Within r²SCAN+SOC, Nb5Ru3(110) surface in P4/mmm, #123 (t_film = 6.7 Å) (remark: doubtful: it includes the strain energy of another functional's geometry) is found to have a surface energy of 2.32 J/m2. Within HSE12, MgRuNiAl(110) surface in F-43m, #216 (t_film = 16.8 Å) (remark: doubtful: it includes the strain energy of another functional's geometry) is found to have a surface energy of 2.04 J/m2. Within DFT (r2SCAN), In2PAs(11-20) surface in P-6m2, #187 (t_film = 7.7 Å) is found to have a surface energy of 0.41 J/m2. The (10-10) surface of RuIr in P-3m1 (7.0 Å film) was studied in optB88-vdW (remark: doubtful: it includes the strain energy of another functional's geometry), where its surface energy equals 2.97 J/m2. NaNpCO5(100) surface in Pmn21, #31 (t_film = 7.3 Å) was studied in DFT (r2SCAN) (remark: doubtful: the cell isn't fully relaxed), where its surface energy equals 1.11 J/m2. Within DFT (PBEsol), La4YCu5(110) surface in P4/mmm, #123 (t_film = 7.5 Å) (remark: doubtful: the cells may differ in a second way, such as a distortion that only some of them made, so their differences needn't come from the stated change) is found to have a surface energy of 0.98 J/m2. Within PET-OMat-S (machine-learned potential), PtPS(001) surface in P213, #198 (t_film = 5.8 Å) is found to have a surface energy of 0.08 J/m2. Ti3Ru4Zn(11-20) surface in R-3m, #166 (t_film = 10.7 Å) was studied in PET-MAD-S 1.6 (machine-learned potential), where its surface energy equals 2.63 J/m2. Within DFT (r2SCAN), Co4Pt4Ni(110) surface in I4/mmm, #139 (t_film = 11.2 Å) (remark: doubtful: it includes the strain energy of another functional's geometry) is found to have a surface energy of 2.28 J/m2. The (010) surface of B4NP2As in Cm (4.6 Å film) was studied in DFT (PBEsol), where its surface energy equals 1.17 J/m2. Within OFR2, Au2Ga2Sn(0001) surface in P63/mmc, #194 (t_film = 12.8 Å) is found to have a surface energy of 0.85 J/m2. In4P2AsSb(11-20) surface in P3m1, #156 (t_film = 8.6 Å) was studied in hybrid DFT (HSE06) (remark: doubtful: it includes the strain energy of another functional's geometry), where its surface energy equals 0.42 J/m2.